DFT results

Calculations on orthorhombic LaPdCd2 (space group #63) with optB86b-vdW yield a density of 8.53 g/cm^3, a decomposition energy (negative if stable) of -49 meV atom⁻¹ and a DOS at the Fermi level of 0.45 per eV per atom.

With DFT (r2SCAN), we obtain for TbTaO4 (space group C2/c) a modulus of elasticity in shear of 78 GPa and a Young's modulus of 202 GPa.

With Kwant, on bands from HSE06 with spin-orbit coupling, we obtain for monoclinic Ca4SiN4 (space group #14) (remark: or more) a zero-bias tunneling resistance of 5 log₁₀ of Ω cm².

With r²SCAN+U, we obtain for monoclinic Ca2GeVO6 (space group #14) a magnetization M of 0.1 μ_B/atom.

With DFT (r2SCAN), we obtain for monoclinic La2PtSi2 (space group #12) a modulus of elasticity in shear of 41 GPa and a Young's modulus of 104 GPa.

Calculations on In2SnS (space group I-42d) with DFT (r2SCAN) yield a modulus of elasticity in shear of 18 GPa and a Young's modulus of 47 GPa.

Calculations on orthorhombic Nb4SiTe4 (space group #55) with r²SCAN+rVV10 yield a spectral width of the hyperbolic region of 0.00 eV, a CIELAB chroma of 2, a CIELAB lightness of 69.7, a CIELAB a* of -2, a yellowness (b*) of 0.0 and a flat-surface solar absorptance of 58 %.

Calculations on orthorhombic Na2PdSe2(011) surface (space group #36) with DFT (r2SCAN) (remark: may be polar) yield an E_surf of 0.5 J m-2.

With r²SCAN+rVV10, we obtain for monoclinic AgPS3(11-1) surface (space group #12) an E_surf of 0.3 J m-2.

Calculations on orthorhombic LiSrSb(101) surface (space group #62) with DFT (r2SCAN) yield an E_surf of 0.7 J m-2.

Calculations on hexagonal Sr3RhN3 (space group #176) with DFT (r2SCAN) (remark: the magnetic order is undecided) yield a maximum local magnetic moment of 0.19 μ_B, a magnetization of 0.07 T and a magnitude of the spin polarisation of the Fermi-level density of states of 68 %.

Calculations on orthorhombic BiInS2(010) surface (space group #26) with r²SCAN+rVV10 yield an E_surf of 0.4 J m-2.